{"formula": "InGa3Se4", "sg": "Cm, no. 8", "case": "two-dimensional structure, 2-layer-thick film", "xc": "rev-vdW-DF2", "remark": "doubtful", "valence band maximum below the vacuum level [eV]": 5.79}
{"formula": "In5GaTeSe5", "case": "two-dimensional structure", "xc": "SCAN", "remark": "doubtful", "conduction band minimum below the vacuum level [eV]": 4.06}
{"formula": "TaWN2", "sg": "Pmm2", "case": "neutral W-on-Ta antisite, 32-atom cell", "xc": "DFT (PBE)", "DOS near E_F (about ±0.4 eV) [states/eV per atom]": 0.406}
{"formula": "Li2ZrTeO6", "sg": "R3, no. 146", "xc": "DFT (r2SCAN)", "a [angstrom]": 5.167, "c lattice constant [angstrom]": 13.90, "expt.": "a = 5.172, c = 13.847 Å (X-ray diffraction)"}
{"formula": "InGaO3", "sg": "P63/mmc, no. 194", "case": "substitutional phosphorus impurity at the oxygen site (3-fold site), site fraction 1/18", "xc": "DFT (PBE)", "substitution energy [eV]": 5.51}
{"formula": "rutile-type WO2", "case": "(100) surface plane, film thickness 9.9 Å", "xc": "DFT (PBEsol)", "DOS near E_F (about ±0.2 eV) [states/eV per atom]": 0.377}
{"formula": "SiGe", "sg": "Pmm2", "case": "(010) surface, 13.9 Å film, hydrogen-capped", "xc": "DFT (PBE)", "E_surf with the bulk solid and H2 molecules as reference states [J/m^2]": 0.232}
{"formula": "BaLa2HfO6", "case": "slab model of the (001) surface, roughly 9 angstroms thick, using the ordered phase's crystallographic axes, outermost lanthanum atoms replaced by bismuth", "xc": "DFT (PBEsol)", "average nearest-neighbor distance ⟨d_NN⟩ [angstrom]": 2.160, "thickness d from the bottommost to the topmost atom [angstrom]": 7.764, "substituent–host NN distance in the slab [angstrom]": 2.143}
{"formula": "Sn3Pb3Ge6Si8", "sg": "Pm, no. 6", "xc": "DFT-LDA", "remark": "doubtful: it includes the strain energy of another functional's geometry", "mixing enthalpy with respect to Cm Sn3Ge3Si4 and Cm Pb3Ge3Si4 [meV/atom]": 1.736}
{"formula": "Sr2Cu6P5", "sg": "I4/mmm, no. 139", "case": "(101) surface plane, film thickness 12.2 Å", "xc": "r2SCAN+D4+SOC", "DOS near E_F (about ±0.2 eV) [states/eV per atom]": 0.256}
{"formula": "Ga8TeSSe6", "sg": "Cm, no. 8", "xc": "PBE+D3(BJ)", "m_e* [m_0]": 0.12}
{"formula": "Cu", "sg": "Fm-3m", "case": "(001) surface, 9.1 Å film", "xc": "DFT (PBE)", "DOS near E_F (about ±0.2 eV) [states/eV per atom]": 0.285}
{"formula": "MnSb", "sg": "P63/mmc, no. 194", "case": "(10-10) surface plane, film thickness 6.9 Å", "xc": "DFT (PBEsol)", "DOS near E_F (about ±0.2 eV) [states/eV per atom]": 0.584, "spin polarisation near the Fermi level [%]": 11.52, "largest single-site spin moment (m_max) [μ_B]": 3.266}
{"formula": "GeSi2N4", "sg": "P21/m, no. 11", "xc": "hybrid DFT (HSE06)", "calculated widest DOS gap near the Fermi level E_F [eV]": 5.293, "calculated gap between the highest occupied and lowest unoccupied levels [eV]": 5.293}
{"formula": "MgIn5", "case": "slab model of the (10-10) surface, t_film ≈ 10 Å, surface ∥ parent {11-20}_hex", "xc": "DFT (PBE)", "work function Φ [eV]": 3.94}
{"formula": "Al4PAsSb2", "sg": "R3m, no. 160", "case": "neutral aluminum vacancy (next to 1 As and 3 Sb), 32-site supercell, all Δμ = 0 relative to the elemental phases", "xc": "PBE+D3", "remark": "doubtful: it includes the strain energy of another functional's geometry", "ΔE_f [eV]": 2.20}
{"formula": "Y3In2Al2GaN8", "sg": "Cm, no. 8", "case": "substitutional calcium impurity at the yttrium site (site 3 of 3), site fraction 1/6", "xc": "r2SCAN+D3(BJ)", "substitution energy [eV]": 2.37}
{"formula": "Ga2TeS", "sg": "R3m, no. 160", "case": "two-dimensional structure, 1-layer", "xc": "LDA+SOC", "remark": "doubtful", "valence band maximum below the vacuum level [eV]": 5.33}
{"formula": "Ge7Si3", "sg": "Cm, no. 8", "xc": "DFT (PBE)", "a [angstrom]": 6.950, "length of lattice vector b [angstrom]": 4.015, "c lattice constant [angstrom]": 16.50}
{"formula": "In2Al3P4As", "sg": "R3m, no. 160", "case": "(11-20) surface plane, film thickness 6.0 Å", "xc": "DFT (PBEsol)", "average nearest-neighbor distance ⟨d_NN⟩ [angstrom]": 2.388, "slab thickness d between the centres of the outermost atoms [angstrom]": 4.633, "minimum interatomic distance [angstrom]": 2.319}
{"formula": "Na4Ag4SeSTe2", "sg": "I4mm, no. 107", "case": "neutral tellurium vacancy, 24-atom supercell", "xc": "DFT (r2SCAN)", "calculated widest DOS gap near the Fermi level E_F [eV]": 0.905, "calculated gap between the highest occupied and lowest unoccupied levels [eV]": 0.905}
{"formula": "CoNi2Al3", "sg": "P4/mmm, no. 123", "case": "(110) surface plane, film thickness 8.0 Å", "xc": "DFT (PBEsol)", "calculated band-gap energy [eV]": 0.00}
{"formula": "NaLiAl2O4", "sg": "C2/m, no. 12", "case": "neutral sodium-on-lithium antisite, 32-site supercell, all Δμ = 0 relative to the elemental phases", "xc": "DFT-LDA", "remark": "doubtful: it includes the strain energy of another functional's geometry", "ΔE_f [eV]": 0.58}
{"formula": "CsKSn4Cl10", "sg": "I422, no. 97", "xc": "DFT (r2SCAN)", "direction-averaged hole mass m_h (harmonic mean) [m_0]": 1.730}
{"formula": "Sr2HfSnO6", "sg": "I4/m, no. 87", "case": "(100) surface plane, film thickness 8.5 Å", "xc": "DFT-LDA", "calculated smallest valence-to-conduction band gap at the same k-point [eV]": 2.596}
{"formula": "BaTe2O6", "sg": "Cmcm, no. 63", "xc": "DFT (PBEsol)", "ε(0)": 34.3, "expt.": "static permittivity = 21 (ceramic, at microwave frequency)"}
{"formula": "VSnSe4", "sg": "C2/m", "case": "sheet, 2 layers", "xc": "DFT-LDA", "net magnetization [μB/atom]": 0.02}
{"formula": "MgZn2S2Se", "sg": "P3m1, no. 156", "case": "(11-20) surface plane, film thickness 5.9 Å", "xc": "DFT (PBE)", "conduction band minimum below the vacuum level [eV]": 3.53}
{"formula": "CeRuPO", "sg": "P4/nmm, no. 129", "case": "(100) surface plane, film thickness 4.0 Å", "xc": "DFT (PBEsol)", "net magnetization [μB/atom]": 0.11}
{"formula": "MgHgZnS3", "sg": "P3m1, no. 156", "case": "(11-20) surface plane, film thickness 6.0 Å", "xc": "DFT (PBE)", "calculated band-gap energy [eV]": 2.15}
{"formula": "Pt", "sg": "Fm-3m, no. 225", "xc": "DFT (PBEsol)", "remark": "doubtful", "DOS near E_F (about ±0.4 eV) [states/eV per atom]": 1.544}
{"formula": "FeCo2Pt3", "sg": "P4/mmm", "xc": "DFT (PBEsol)", "E_f [eV per atom]": -0.11}